Task: estimate the rev-vdW-DF2 result for SiH3CH3(ads) → CH3(ads) + SiH3(ads) on iPr-dad-precovered Co/Si-terminated CoSi(100) (0.6 iPr-dad per nm²) (1.56 nm² cell, iPr-dad: 1,4-diisopropyl-1,4-diazabutadiene) (remark: this method missed its lab check on clean surfaces' barriers; the barrier may be too high, as the path starts above the reactants' lowest state; the clean surface was searched harder than the layer; the clean surface's value is doubtful; the clean surface's cell may differ in width).
Answer: transition-state destabilisation relative to the clean surface, both energies referenced to the gas (positive = less stable) 0.30 eV

Task: estimate the RPBE//rev-vdW-DF2 result for MoO2F2* → MoOF2* + O* on Mo(110) precovered with 10.7 CO/nm² (supercell area of 1.12 nm²) (remark: the layer rearranges into a higher form than its reference, and a lower one may exist; the clean surface was searched harder than the layer).
Answer: transition-state destabilisation relative to the clean surface, both energies referenced to the gas (positive = less stable) 3.81 eV

Task: estimate the optB88-vdW//rev-vdW-DF2 result for the elementary step Ni(CH2CHCH2)2(ads) → Ni(CH2CHCH2)(CH2CCH2)(ads) + H(ads) on CH3-precovered (6.7 nm⁻²) δ-Ni2Si(100) with Ni termination, indexed in the b < a < c setting (supercell area of 1.05 nm²) (remark: the same calculation in rev-vdW-DF2 missed its lab check on clean surfaces' barriers; the layer rearranges into a higher form than its reference, and a lower one may exist; it binds differently on the clean surface).
Answer: transition-state destabilisation relative to the clean surface, both energies referenced to the gas (positive = less stable) 2.39 eV

Task: estimate the rev-vdW-DF2 result for Al(CH3)2Cl* dissociation to Al(CH3)Cl* + CH3* on the Al termination of θ-CuAl2(001) at a precoverage of 8.2 Cl atoms nm⁻² (supercell area of 1.46 nm²) (remark: this method missed its lab check on clean surfaces' barriers; the surface itself rearranges; the layer rearranges into a higher form than its reference, and a lower one may exist; only an estimate, as no saddle converged; it binds differently on the clean surface).
Answer: transition-state destabilisation relative to the clean surface, both energies referenced to the gas (positive = less stable) 2.42 eV

Q: What does RPBE//rev-vdW-DF2 give for the reaction Rh(acac)(cod)* → Rh(CH3C(O)CHC(CH2)O)(cod)* + H* on Rh(111) precovered with 7.6 O per nm² (1.57 nm² cell, acac: acetylacetonate, cod: 1,5-cyclooctadiene) (remark: the layer has a lower arrangement that the search missed; the layer rearranges into a higher form than its reference, and a lower one may exist; the search may have missed a lower arrangement of the layer)?
A: The transition-state destabilisation relative to the clean surface, both energies referenced to the gas (positive = less stable) is 1.83 eV.

Q: What does rev-vdW-DF2 give for the splitting of surface-bound Al(CH3)2Cl into adsorbed Al(CH3)2 and one chlorine adatom on the aluminum-terminated (110) face of Al3Ti precovered with 8.6 bromine atoms per square nanometer (supercell area of 1.4 nm²) (remark: this method missed its lab check on clean surfaces' barriers; the layer has a lower arrangement that the search missed; the surface itself rearranges; counts from the reactant's rearranged layer; the top may be too high, as its layer is in a higher form than the reactant's; may include a further rebuilding of the surface; it binds differently on the clean surface; the clean surface's value is doubtful)?
A: The transition-state destabilisation relative to the clean surface, both energies referenced to the gas (positive = less stable) is 2.19 eV.

Q: What does RPBE//rev-vdW-DF2 give for the N2H4* → NH2NH* + H* step on ruthenium(0001) carrying 3.1 preadsorbed N,N'-dimethylacetamidinate (Me-amd) ligands per nm² (1.59 nm² cell, Me-amd: N,N'-dimethylacetamidinate) (remark: the clean surface's cell may differ in width)?
A: The transition-state destabilisation relative to the clean surface, both energies referenced to the gas (positive = less stable) is 1.40 eV.

Q: What does rev-vdW-DF2 give for the reaction HCOOH* → CHOH* + O* on Ir(211) precovered with 1.6 hfac per nm² (1.82 nm² cell, hfac: hexafluoroacetylacetonate) (remark: this method missed its lab check on clean surfaces' barriers; the clean surface's cell may differ in width)?
A: The transition-state destabilisation relative to the clean surface, both energies referenced to the gas (positive = less stable) is 0.00 eV.

Q: What does r2SCAN+rVV10//rev-vdW-DF2 give for the splitting of surface-bound N(CH3)2 into adsorbed CH3NCH2 and one hydrogen adatom on the silicon-terminated (10-12) face of NbSi2 precovered with 5.9 carbon atoms per square nanometer (supercell area of 1.53 nm²) (remark: the same calculation in rev-vdW-DF2 missed its lab check on clean surfaces' barriers; the layer has a lower arrangement that the search missed; the surface itself rearranges; counts from the reactant's rearranged layer; the top may be too high, as its layer is in a higher form than the reactant's; the search may have missed a lower arrangement of the layer; the layer is metastable; a lower path, on which other bonds change too, may exist; the barrier may be too low, as DFT didn't follow the whole path)?
A: The transition-state destabilisation relative to the clean surface, both energies referenced to the gas (positive = less stable) is 0.77 eV.

Q: What does rev-vdW-DF2 give for the surface reaction Si2Cl6* → SiCl2SiCl3* + Cl* on NiSi (111), Ni/Si-terminated, carrying 1.9 Cp per nm² beforehand (supercell area of 1.54 nm²) (remark: this method missed its lab check on clean surfaces' barriers; the clean surface's cell may differ in width)?
A: The transition-state destabilisation relative to the clean surface, both energies referenced to the gas (positive = less stable) is -0.06 eV.

Q: What does r2SCAN+rVV10//rev-vdW-DF2 give for the reaction SiH2I2* → SiH2I* + I* on Si-terminated Mo3Si(110) precovered with 8.9 Si per nm² (1.35 nm² cell) (remark: the same calculation in rev-vdW-DF2 missed its lab check on clean surfaces' barriers; DFT didn't follow the whole path; it binds differently on the clean surface)?
A: The transition-state destabilisation relative to the clean surface, both energies referenced to the gas (positive = less stable) is 1.50 eV.

Q: What does r2SCAN+rVV10//rev-vdW-DF2 give for the reaction Si3H8* → SiH3SiH2* + SiH3* on Ru/Si-terminated CsCl-type RuSi(110) precovered with 7.2 Cl per nm² (0.97 nm² cell) (remark: the same calculation in rev-vdW-DF2 missed its lab check on clean surfaces' barriers; the surface itself rearranges; the layer rearranges into a higher form than its reference, and a lower one may exist; the clean surface was searched harder than the layer; only an estimate, as no saddle converged)?
A: The transition-state destabilisation relative to the clean surface, both energies referenced to the gas (positive = less stable) is 1.33 eV.

Q: What does optB88-vdW//rev-vdW-DF2 give for the reaction Ni(dmap)2* → Ni(dmap)* + dmap* on Al/Ni-terminated NiAl(110) precovered with 1.2 dmap per nm² (1.64 nm² cell, dmap: 1-dimethylamino-2-propoxide) (remark: the same calculation in rev-vdW-DF2 missed its lab check on clean surfaces' barriers; the layer has a lower arrangement that the search missed; the search may have missed a lower arrangement of the layer; the clean surface was searched harder than the layer; DFT didn't follow the whole path; the clean surface's value is doubtful; it binds differently on the clean surface)?
A: The transition-state destabilisation relative to the clean surface, both energies referenced to the gas (positive = less stable) is -0.32 eV.

Task: estimate the r2SCAN+rVV10//rev-vdW-DF2 result for the reaction RhF6* → RhF5* + F* on Si-terminated MnP-type RhSi(011) (axes b < a < c) precovered with 7.6 Cl per nm² (supercell area of 1.58 nm²) (remark: the same calculation in rev-vdW-DF2 missed its lab check on clean surfaces' barriers; the layer rearranges into a higher form than its reference, and a lower one may exist).
Answer: transition-state destabilisation relative to the clean surface, both energies referenced to the gas (positive = less stable) 1.91 eV

Q: What does r2SCAN+rVV10//rev-vdW-DF2 give for the reaction Ru(acac)3* → Ru(acac)2* + acac* on Al-terminated RuAl(100) precovered with 22.3 Ru per nm² (1.61 nm² cell, acac: acetylacetonate) (remark: the same calculation in rev-vdW-DF2 missed its lab check on clean surfaces' barriers; the barrier may be too high, as the path starts above the reactants' lowest state; may include the slab's own magnetism; the search may have missed a lower arrangement of the layer; the clean surface's value is doubtful; only an estimate, as no saddle converged; it binds differently on the clean surface)?
A: The transition-state destabilisation relative to the clean surface, both energies referenced to the gas (positive = less stable) is -4.04 eV.

Q: What does RPBE//rev-vdW-DF2 give for the reaction Co(acac)2* → Co(acac)* + acac* on Al/Co-terminated CoAl(110) precovered with 5.0 CH3 per nm² (1.6 nm² cell, acac: acetylacetonate) (remark: may include the slab's own magnetism; the layer rearranges into a higher form than its reference, and a lower one may exist; the clean surface was searched harder than the layer; getting through the layer probably has a higher barrier; only an estimate, as no saddle converged; it binds differently on the clean surface)?
A: The transition-state destabilisation relative to the clean surface, both energies referenced to the gas (positive = less stable) is 0.72 eV.

Q: What does optB88-vdW//rev-vdW-DF2 give for the reaction Si2Cl6* → 2 SiCl3* on Si-terminated CoSi2(111) precovered with 2.7 (EtCp) per nm² (1.49 nm² cell) (remark: the same calculation in rev-vdW-DF2 missed its lab check on clean surfaces' barriers; only an estimate, as no saddle converged; the clean surface's cell may differ in width; the clean surface's value is doubtful; it binds differently on the clean surface)?
A: The transition-state destabilisation relative to the clean surface, both energies referenced to the gas (positive = less stable) is 0.96 eV.

Task: estimate the rev-vdW-DF2 result for the reaction Ti(CH3)2Cp2* → Ti(CH3)2(Cp)* + (Cp)* on Si-terminated C54-TiSi2(111) precovered with 8.8 Si per nm² (supercell area of 1.82 nm²) (remark: this method missed its lab check on clean surfaces' barriers; the search may have missed a lower arrangement of the layer; it binds differently on the clean surface).
Answer: transition-state destabilisation relative to the clean surface, both energies referenced to the gas (positive = less stable) 0.14 eV

Task: estimate the r2SCAN+rVV10//rev-vdW-DF2 result for the reaction Al(CH3)2Cl* → Al(CH3)Cl* + CH3* on the Al/Rh termination of RhAl(110) precovered by CH3 at 7.9 per nm² (supercell area of 1.01 nm²) (remark: the same calculation in rev-vdW-DF2 missed its lab check on clean surfaces' barriers; it binds differently on the clean surface).
Answer: transition-state destabilisation relative to the clean surface, both energies referenced to the gas (positive = less stable) 3.22 eV

Task: estimate the optB88-vdW//rev-vdW-DF2 result for the reaction Sc(Me-amd)3* → Sc(CH3NC(CH3)NCH2)(Me-amd)2* + H* on Al/Sc-terminated Al3Sc(111) precovered with 2.0 Me-amd per nm² (2.03 nm² cell, Me-amd: N,N'-dimethylacetamidinate) (remark: the same calculation in rev-vdW-DF2 missed its lab check on clean surfaces' barriers; the layer rearranges into a higher form than its reference, and a lower one may exist; it binds differently on the clean surface).
Answer: transition-state destabilisation relative to the clean surface, both energies referenced to the gas (positive = less stable) 1.66 eV

Task: estimate the RPBE//rev-vdW-DF2 result for the reaction SiH2I2* → SiHI2* + H* on Si-terminated IrSi(011) (axes b < a < c) precovered with 5.1 F per nm² (1.57 nm² cell) (remark: the saddle is mainly another motion than the bond's breaking; the clean surface's value is doubtful).
Answer: transition-state destabilisation relative to the clean surface, both energies referenced to the gas (positive = less stable) 0.34 eV